Simulation summary

rhombohedral Ag2 Ba1 Ga4 Pd1 in R-3m, (10-10) surface plane, 3.8 Å film | DFT-LDA (remark: doubtful) | density of electronic states g(E) within roughly 0.2 eV on either side of the Fermi level: 0.494 states/eV per atom